Task: estimate the r2SCAN+rVV10 result for the (0001) surface of MoSe2 in P-6m2 (against: water).
Answer: semilocal ionisation energy 5.34 eV and semilocal electron affinity 4.12 eV